{"formula": "α-Al2O3", "case": "substitutional nickel on the aluminum site, charge -1, spin 1, about C3 symmetry, nucleus: Ni with 6 O at 1.98 to 2.07 Å, part of the defect and with the most spin", "xc": "PBEsol on HSE06 geometries", "net spin on the atom (in its Voronoi cell) [electrons]": 1.553}
{"formula": "NO adsorbed on the (110) face of molybdenum with an existing adlayer of 2.3 EtCp/nm²", "case": "cell cross-section 1.75 nm^2", "xc": "r²SCAN+rVV10//rev-vdW-DF2", "remark": "the same calculation in rev-vdW-DF2 missed its lab check on clean surfaces; the clean surface's cell may differ in width", "change in adsorption energy from the clean surface (positive if weaker) [eV]": 0.06}
{"formula": "reaction Ni(CH2CHCH2)(Cp)* → Ni(Cp)* + CH2CHCH2* on Si-terminated NiSi2(111) precovered with 15.6 Ni per nm²", "case": "cell cross-section 1.15 nm^2", "xc": "optB88-vdW//rev-vdW-DF2", "remark": "the same calculation in rev-vdW-DF2 missed its lab check on clean surfaces' barriers; DFT didn't follow the whole path", "activation barrier from the adsorbed reactant [eV]": 0.61, "reverse activation barrier from the separately adsorbed products [eV]": 1.03, "energy of the transition state relative to the gas-phase reactant [eV]": -1.69}
{"formula": "tetragonal (P42/nmc) Hf0.25Zr0.75O2 doped with 6.25 at.% Ti (cation basis)", "case": "zero stress, one Zr23Hf7Ti2O64 special quasirandom structure (SQS)", "xc": "r²SCAN+rVV10", "mean Bader charge of Ti [e]": 2.33, "mean Bader charge of Zr [e]": 2.70, "mean Bader charge of Hf [e]": 2.74, "mean Bader charge of O [e]": -1.34}
{"formula": "wurtzite GaN", "sg": "P63mc", "case": "As on N's site next to Li on Ga's site, charge +1, spin 1/2, about C1 symmetry, nucleus: Ga with 4 N at 1.93 to 1.97 Å and 1 Li at 2.58 Å, 4.12 Å from the atom with the most spin", "xc": "HSE", "remark": "a lower, rearranged state exists", "quadrupole coupling eQVzz/h of ⁶⁹Ga [MHz]": 7.81, "field-gradient asymmetry η": 0.65, "net spin on the atom (in its Voronoi cell) [electrons]": 0.002, "net s spin on the atom (in its PAW sphere) [electrons]": -0.001, "net p spin on the atom (in its PAW sphere) [electrons]": 0.001, "net d spin on the atom (in its PAW sphere) [electrons]": 0.003}
{"formula": "α-cristobalite SiO2(101) with 4.9 single silanols per nm²", "case": "band of the O-H stretch of hydrogen-bonded OH bonded to Hf and Si (one mode per cell) at the reacting site before the step O-HfI3* + H → O-HfI2* + HI (earlier: HfI4 binds at O-H and loses I as HI), 1.6 nm² cell", "xc": "r²SCAN+rVV10", "remark": "such values missed their lab check in r2SCAN+rVV10; rough for a hydrogen-bonded group", "anharmonic wavenumber (Morse estimate) [cm-1]": 3273}
{"formula": "pre-reaction complex of the gas-phase silylation PtCl2(CO)2 + Si2Cl6 → Pt(SiCl3)Cl(CO)2 + SiCl4", "case": "singlet spin state", "xc": "PW6B95-D3(BJ)//ωB97X-D3(BJ)", "remark": "not checked against measurements", "enthalpy at 298 K relative to the separated reactants [kJ/mol]": -21.8}
{"formula": "wurtzite-type Al0.75Sc0.25N with calcium substituted on 2.08% and silicon on 2.08% of the cation sites", "case": "cell relaxed to zero stress, single Al34Sc12SiCaN48 SQS, all units switched together via the layered hexagonal phase", "xc": "r²SCAN+rVV10", "mean travel of the anions relative to the cations [Å]": 1.105, "effective charge of an anion over its travel [e]": -3.00}
{"formula": "ordered Hf0.5Zr0.5O2", "sg": "Pc", "case": "interstitial nitrogen, M_tot = 1 μ_B at q = -2, M_tot = 0 μ_B at q = -3", "xc": "HISS + one-dimensional multiphonon theory with HSE06 coupling", "remark": "one charge is never the lowest (negative U); the same atoms are lower as another defect; such values missed their lab check badly, and real capture can be far faster", "direct multiphonon capture cross-section at 300 K (electron capture at charge -2) [cm²]": 4.3e-22}
{"formula": "Al0.25Ga0.75As grown pseudomorphically on GaAs(001)", "case": "Al atom (bonded to 1 Ga at 2.41 Å and 3 As at 2.46 Å; bonded to the added Ga; 3.5 Å into the Al0.25Ga0.75As from the interface) at Ga on As's site (charge -1; spin moment 1 μB; 4.9 Å into the Al0.25Ga0.75As from the interface) in a stack", "xc": "PBEsol ΔSCF on HSE06 geometries", "remark": "atoms' shifts narrowly missed their lab check; one small model of the interface; the alloy is an ordered stand-in; the mean of any spin-split line; not converged with the cell's size; the frozen core made Al's shifts 12% off in test molecules", "core-level Al 2p binding-energy shift (relative to the mean line inside the Al0.25Ga0.75As without the defect) [eV]": -0.92}
{"formula": "SiI3OCH3* → SiI2OCH3* + I* step on ZrSi2(021) with Si termination and axes c < a < b", "xc": "harmonic transition-state theory on rev-vdW-DF2", "remark": "this method missed its lab check on barriers", "log10 of the forward rate constant in s⁻¹ (200 °C)": 12.8, "log10 of the forward rate constant in s⁻¹ (300 °C)": 12.8, "log10 of the forward rate constant in s⁻¹ (400 °C)": 12.8, "log10 of the backward rate constant in s⁻¹ (300 °C, per site at unit coverages)": -4.4, "log10 of the reaction probability per collision from the gas (300 °C)": 0.0}
{"formula": "rutile SnO2", "sg": "P42/mnm", "case": "Fe on Sn's site, net spin 4 μB at charge 0 and 5 μB at charge -1", "xc": "r²SCAN", "remark": "such values missed their lab check", "relaxation energy (charge 0, from the geometry of charge -1) [eV]": 0.78, "Huang Rhys factor (charge 0, from the geometry of charge -1)": 15, "effective phonon energy (charge 0, along the 0/-1 configuration coordinate) [meV]": 45, "relaxation energy (charge -1, from the geometry of charge 0) [eV]": 0.95, "Huang Rhys factor (charge -1, from the geometry of charge 0)": 18, "effective phonon energy (charge -1, along the 0/-1 configuration coordinate) [meV]": 46}
{"formula": "amorphous In-Zn oxide (In:Zn = 1:2)", "case": "Zn atom (neighbours O at 2.03, 2.06, 2.11 and 2.28 Å; H at 1.65 Å; nearest metal Zn at 2.80 Å; 1.65 Å from the defect) at an O vacancy holding one H (charge -1; as H on metal; the missing O was bonded to 4 Zn; nearest metals Zn at 1.7 Å, Zn at 1.8 Å, Zn at 2.3 Å, Zn at 3.2 Å and Zn at 3.4 Å)", "xc": "r²SCAN ΔSCF", "remark": "not checked against measurements; a learned potential made the glass; it may ionize in a larger cell; metals trap two of the electrons, and in HSE06 such forms are almost never as stable as charge +1; includes a lasting rearrangement of the glass; without the cell's charged background, about 0.2 eV higher per unit of positive charge", "core-level Zn 2p binding-energy shift (relative to its element's mean in the defect-free film) [eV]": 0.32}
{"formula": "reaction Rh(acac)(cod)* → Rh(acac)* + cod* on Rh(111) precovered with 5.7 CO per nm²", "case": "1.57 nm² cell, acac: acetylacetonate, cod: 1,5-cyclooctadiene", "xc": "harmonic transition-state theory on RPBE//rev-vdW-DF2", "remark": "only an estimate, as no saddle converged; may be too fast, as any rise to the separated fragments isn't counted; the reactant is unbound in this method, so this means little", "log10 of the forward rate constant in s⁻¹ (200 °C)": -13.3, "log10 of the forward rate constant in s⁻¹ (300 °C)": -8.4, "log10 of the forward rate constant in s⁻¹ (400 °C)": -5.0}
{"formula": "reaction SiI3N(C(CH3)(NCH(CH3)2))(CH(CH3)2)* → iPr-amd* + SiI3* on Ni/Si-terminated NiSi(010) (axes b < a < c)", "case": "iPr-amd: N,N'-diisopropylacetamidinate", "xc": "rev-vdW-DF2", "remark": "not checked against measurements; the surface itself rearranges; a lower, chelated state may have been missed; an adsorbate has partly split", "reaction energy (each species adsorbed separately) [eV]": -2.78}
{"formula": "β-Ga2O3", "sg": "C2/m", "case": "Be on Ga's site next to Zr on Ga's site, in its lowest form at each charge", "xc": "DD-r²SCAN", "remark": "its two charges lie on unlike sites or axes; not checked against measurements", "transition level above valence band (+1/0) [eV]": 1.46, "pressure coefficient of the transition level's height above the valence band (+1/0) [meV/GPa]": -17, "pressure coefficient of the transition level's depth below the conduction band (+1/0) [meV/GPa]": 62}
{"formula": "gas-phase oxidative addition Ir(C2H4)Cp + CH4 → IrH(C2H4)(CH3)Cp", "xc": "PBE0-D3(BJ)//ωB97X-D3(BJ)", "remark": "the same calculation in ωB97M-V missed its lab check on transition metals' reaction enthalpies", "reaction enthalpy at 298 K [kJ/mol]": -96.8}
{"formula": "the reaction NH3* + Cl* → NH2* + HCl* on Ir(111) precovered with 7.8 Cl per nm²", "case": "1.03 nm² cell", "xc": "r²SCAN+rVV10//rev-vdW-DF2", "remark": "the same calculation in rev-vdW-DF2 missed its lab check on clean surfaces' barriers; the barrier may be too high, as the path starts above the reactants' lowest state; the layer rearranges into a higher form than its reference, and a lower one may exist; the search may have missed a lower arrangement of the layer; it binds differently on the clean surface", "energy of the transition state less that on the clean surface, both relative to the gas [eV]": 0.69}
{"formula": "gallium zinc oxide (amorphous, 1 Ga per 1 Zn)", "case": "O atom (neighbours Ga at 1.79 Å (which has 4 O), Zn at 1.94 Å (5 O), Zn at 1.95 Å (4 O)), pristine, quenched model 2, 1 eV broadening, energies calibrated against the measured ZnO peak", "xc": "LAK with a full core hole on r²SCAN geometries", "remark": "such values missed their lab check; a learned potential made the glass", "onset of the O K-edge absorption (where the cross-section reaches 0.25 Mb) [eV]": 532.04, "centroid of the O K-edge absorption (over 528 to 548 eV) [eV]": 538.56, "peak energy of the O K-edge absorption (1st of 3 peaks) [eV]": 535.6, "peak energy of the O K-edge absorption (2nd of 3 peaks) [eV]": 537.6, "peak energy of the O K-edge absorption (3rd of 3 peaks) [eV]": 543.8}
{"formula": "indium zinc oxide (amorphous, 2 In per 1 Zn)", "case": "O atom (bonded to 3 In; to 3 In and 1 Zn without the defect; 3.40 Å from the defect) at interstitial H (charge +1; as a hydroxyl; nearest metals In at 2.6 Å, Zn at 2.6 Å, In at 2.7 Å, In at 2.7 Å and In at 3.0 Å)", "xc": "LAK on r²SCAN geometries", "remark": "such values missed their lab check; a learned potential made the glass; includes a lasting rearrangement of the glass", "quadrupole coupling C_Q of ¹⁷O [MHz]": 2.86}
{"formula": "V_Ga near the Al2SiO5/GaN(0001) interface", "case": "4.1 Å deep in GaN from interface 2, the N-polar (000-1) face of GaN in contact with Al2SiO5, 4-fold N coordinated", "xc": "HSE", "remark": "one site in one model; the defect moves or rebonds away from this site; not converged with the cell's size; this method missed its lab check", "effective correlation energy U (charge +2) [eV]": 0.31, "effective correlation energy U (charge +1) [eV]": -0.39}
{"formula": "hydroxyl-covered wurtzite-type ZnO(0001) bearing 5.6 bridge-bonded OH groups per square nanometer", "case": "surface Zn atom (bonded to 3 O, and to O of the adsorbate; 1.2 Å below the adsorbate-free surface's top heavy atom) beside the adsorbed product of the step O-H* + AlMe2(OiPr) → O-AlMe(OiPr)* + CH4, θ = 0.92 nm⁻²", "xc": "HSE06 ΔSCF on r²SCAN+rVV10 geometries", "remark": "its lab check passed, but had no case like this; the slab has an unscreened polarization field; the slab's own field lowers the top's lines by roughly 0.2 eV against the substrate's; the product may have lower forms", "core-level Zn 2p3/2 binding-energy shift (relative to the substrate's own line) [eV]": 0.51}
{"formula": "added chlorine atom in amorphous W64B20N16", "case": "in one cell, at the highest saddle of the easiest endless path, with nearby atoms W 2.22, W 2.27, W 2.31, W 2.44, N 2.53, N 2.55, W 2.57 Å away, without zero-point energy", "xc": "RPBE on rescaled r²SCAN geometries", "remark": "not checked against measurements; a most stable site has a host atom moved to another place, and a lower one may have been missed; an unconverged hop may be higher; for H in metallic glasses such barriers are mostly above the measured ones; a learned potential made the glass", "activation energy of diffusion [eV]": 4.80}
{"formula": "HfO2 (monoclinic, (010) orientation) between TiN(001) electrode layers", "case": "N vacancy (in the electrode's outer plane; nearest its centre are Ti at 2.2 Å, Ti at 2.2 Å and Ti at 2.2 Å) in a stack", "xc": "PBEsol on r²SCAN geometries", "remark": "atoms' shifts narrowly missed their lab check; one small model of the interface; the stack has a lower, rebuilt form", "initial-state N 1s binding-energy shift caused by the defect (mean over 3 atoms 3.0 Å from the defect's centre, the 3rd highest in value of 3 sorts there) [eV]": 0.03, "initial-state N 1s binding-energy shift caused by the defect (one atom 3.0 Å from the defect's centre, the 2nd highest in value of 3 sorts there) [eV]": 0.07, "initial-state N 1s binding-energy shift caused by the defect (one atom 3.0 Å from the defect's centre, the highest in value of 3 sorts there) [eV]": 0.15, "initial-state N 1s binding-energy shift caused by the defect (one atom 3.1 Å from the defect's centre) [eV]": 0.03, "initial-state O 1s binding-energy shift caused by the defect (one atom 3.1 Å from the defect's centre) [eV]": 0.11, "initial-state O 1s binding-energy shift caused by the defect (mean over 2 atoms 3.2 Å from the defect's centre) [eV]": 0.07}